Simulation summary

an O vacancy with added N near the interface of amorphous Al2O3 on amorphous InGaZnO4, 2.0 Å into the amorphous Al2O3 from interface 1
functional: HISS
remark: one site in one model; shallow levels aren't counted; includes a wider rearrangement of the stack
stable charge state at the VBM of amorphous InGaZnO4: 3 e
q at EF = E_CBM of amorphous InGaZnO4: -1 e

defect complex of an oxygen vacancy and an added hydrogen atom near the a-SiO2/a-InGaZnO4 heterointerface (model 2), a-InGaZnO4 side of interface 2, d = 1.3 Å
functional: TASK
remark: one site in one model; shallow levels aren't counted; the passivant doesn't stay bonded at the defect; its depth differs with its charge
stable charge state at the VBM of amorphous InGaZnO4: 3 e
q at EF = E_CBM of amorphous InGaZnO4: 1 e